formula & case & theory & remark & result \\
\hline
amorphous indium gallium oxide with an atomic In:Ga ratio of 1:1 & Ga atom (bonded to 4 O; 3.43 Å from the defect) at an O vacancy holding two H (charge 0; as two H on metals; the missing O was bonded to 1 In and 2 Ga; nearest metals Ga at 1.9 Å, Ga at 2.0 Å, In at 2.2 Å, In at 3.5 Å and Ga at 3.7 Å) & r²SCAN & such values missed their lab check; a learned potential made the glass & ⁷¹Ga quadrupolar coupling constant C_Q -14.6 MHz; quadrupolar asymmetry 0.77 \\
amorphous Ga-Zn oxide (Ga:Zn = 1:1) & Ga atom (bonded to 4 O; 2.52 Å from the defect) at interstitial H (charge -1; as a hydroxyl; nearest metals Ga at 2.4 Å, Ga at 2.5 Å, Zn at 2.5 Å, Ga at 2.7 Å and Ga at 2.9 Å) & r²SCAN & such values missed their lab check; a learned potential made the glass; metals trap two of the electrons, and in HSE06 such forms are almost never as stable as charge +1; includes a lasting rearrangement of the glass; the sign means little, as η is near 1 & ⁷¹Ga quadrupolar coupling constant C_Q -19.2 MHz; quadrupolar asymmetry 1 \\
amorphous In-Ga-Zn oxide (In:Ga:Zn = 1:1:4) & Ga atom (bonded to 4 O at 1.79 to 1.91 Å), defect-free, quenched sample 4 & r²SCAN & such values missed their lab check; a learned potential made the glass & ⁷¹Ga quadrupolar coupling constant C_Q 18.8 MHz; quadrupolar asymmetry 0.87 \\
amorphous indium gallium oxide with an atomic In:Ga ratio of 1:2 & Ga atom (bonded to 5 O at 1.89 to 2.02 Å), quenched, defect-free, sample ID 1 & r²SCAN with semicore states & such values missed their lab check; a learned potential made the glass & ⁷¹Ga quadrupolar coupling constant C_Q 18.5 MHz \\